DFT results

crystal & space group & case & theory & remark & work function φ [eV] & observed \\
\hline
Ti₂Pd₃ & Cmcm, No. 63 & (1 1 0) facet, t_film = 17.8 Å & DFT-r2SCAN & - & 3.95 & - \\
BaRhPdSb₂ & - & (100)-oriented film, around 9 Å in thickness, indices relative to the ordered structure's axes, outermost Rh exchanged for Co & DFT-PBEsol & - & 3.77 & - \\
RhPdO₂ & R3̄m, No. 166 & (101̄0) facet, t_film = 3.5 Å & DFT-HSE06 & - & 5.58 & - \\
FeSi & Pm-3m & (110) surface, 9.7 Å film & DFT (LDA) & - & 5.21 & - \\
La₃Ni₇Cu₂ & C2/m, No. 12 & (1 0 0) facet, t_film = 4.1 Å & HISS & doubtful & 3.32 & - \\
hcp Sn & - & (112̄0) facet, t_film = 6.7 Å & DFT-r2SCAN & - & 4.14 & Sn (γ): work function 4.38 eV (outgassed surface, photoelectric threshold) \\
eta-Mn₃N₂ & - & (1 1 0) facet, t_film = 7.9 Å & DFT-PBEsol & not the ground state & 4.09 & - \\
BSi2P & I-42d & (110) surface, 5.3 Å film & DFT (LDA) & - & 4.95 & - \\
MgScRhPd & - & (110)-oriented film, around 11 angstroms thick, outermost magnesium swapped out for cadmium & DFT-HSE06 & - & 4.03 & - \\
Y₂Pd₂In & P4/mbm, No. 127 & (1 0 0) facet, t_film = 11.5 Å & DFT-HSE06 & - & 3.18 & - \\
CaLaCuGa & F-43m & (110) surface, 10.2 Å film & DFT-r2SCAN & - & 3.01 & - \\
IrPd₂Te₆ & P3̄1m, No. 162 & (101̄0) facet, t_film = 18.5 Å & HISS & - & 4.96 & - \\
CoPt2Ni & I4/mmm & (100) surface, 7.5 Å film & r²SCAN+rVV10 & - & 5.15 & - \\
ZrTa₂NbN₄ & P6̄m2, No. 187 & (112̄0) facet, t_film = 4.5 Å & r²SCAN+D3(BJ) & - & 4.02 & - \\
LaY₄Al₂ & R3̄m, No. 166 & (101̄1) facet, t_film = 9.0 Å & HISS & - & 2.70 & - \\
VCo₂NiSi₅ & P3m1, No. 156 & (112̄0) facet, t_film = 5.6 Å & DFT-PBEsol & doubtful: the cells may differ in a second way, such as a distortion that only some of them made, so their differences needn't come from the stated change & 4.84 & - \\
MoCoNi₂ & - & (001)-oriented film, approximately 8 Å in thickness, {0001}-oriented in the parent hexagonal frame, silver in place of the outermost cobalt & DFT-HSE06 & - & 4.77 & - \\
TiTa2Ru4Al & P4/mmm & (110) surface, 10.9 Å film & r²SCAN+SOC & - & 4.61 & - \\
NiGeP3 & Cc & (010) surface, 5.3 Å film & DFT-PBEsol & - & 4.61 & - \\
NiAl₂ & Immm, No. 71 & (1 0 0) facet, t_film = 6.2 Å & TM & doubtful & 4.60 & - \\
Fe₂Co₂PtNi & P3̄m1, No. 164 & (101̄0) facet, t_film = 14.0 Å & HISS & - & 4.07 & - \\
YbNi₄As₂ & P4₂/mnm, No. 136 & (0 0 1) facet, t_film = 3.7 Å & DFT-r2SCAN & - & 4.12 & - \\
HfTa₂Al₂ & - & (100)-oriented film, around 11 Å in thickness, indices relative to the ordered structure's axes, outermost Al exchanged for Mg & DFT-r2SCAN & - & 3.83 & - \\
V₃SiC & Pnma, No. 62 & (0 0 1) facet, t_film = 5.6 Å & rev-vdW-DF2 & - & 4.40 & - \\